Calculated properties

With HSE06, we obtain for CaInP (#156) a computed lowest direct band-gap energy E_dir of 1.534 eV. Calculations on In2GaAlN4 (#111) (-2% biaxial strain in the (001) plane) with HSE06 yield a computed lowest direct band-gap energy E_dir of 1.926 eV.